Task: estimate the B3LYP-D4/C-PCM result for the aqueous oxidation of the Si-H bond of Si(OH)3-H by H2SO5 (3 further explicit waters, etchant at 1 mol/L, its parts already together, multistep oxidation) (remark: this method missed its lab check).
Answer: G(top) − G(bottom) at 25 °C for the two points that set the ωB97M-V barrier 77.2 kJ/mol

Task: estimate the rev-vdW-DF2 result for Ni(iPr-amd)2 adsorbed on Ni/Si-terminated NiSi(111) precovered with 3.9 Cl per nm² (1.54 nm² cell, iPr-amd: N,N'-diisopropylacetamidinate) (remark: the surface itself rearranges; the layer rearranges into a higher form than its reference, and a lower one may exist; an adsorbed state may be short-lived; the search may have missed a lower arrangement of the layer).
Answer: q_Bader(ads) -1.15 e, change in surface work function after adsorption -1.44 eV and largest harmonic frequency of the adsorbed species 3098 cm-1

Task: estimate the rev-vdW-DF2 result for the band of the bend of OH bonded to Ga and In (the 2nd highest in wavenumber of 4 such; one mode per cell) at the reacting site before the step O-H* + O-WF5* → (O)2WF4* + HF (earlier: WF6 binds at O-H and loses F as HF) on amorphous InGaZnO4 with 6.9 OH per nm² (1.2 nm² cell) (remark: not checked against measurements; one small patch, and a learned potential made the glass).
Answer: I_IR per cell (E ⊥ surface) 1.5 km/mol

Q: What does PBEsol ΔSCF on HSE06 geometries give for an N atom (bonded to 3 N at 1.52 to 1.54 Å; 0.2 Å from the defect's centre; 6.0 Å into the GaN from the interface at the Ga face (0001) of GaN) at a Ga vacancy (charge +3; 6.1 Å into the GaN from the interface at the Ga face (0001) of GaN) in a stack of Al2O3/GaN(0001) (remark: atoms' shifts narrowly missed their lab check; one small model of the interface; the glass has partly ordered; atoms move off their sites)?
A: The N 1s XPS peak shift towards higher binding energy from the mean peak position inside defect-free GaN is 4.73 eV, the N 1s initial-state shift with respect to the average binding energy in the interior of the GaN without the defect is 4.67 eV and the final-state contribution to the N 1s binding-energy shift relative to the mean line inside defect-free GaN is 0.06 eV.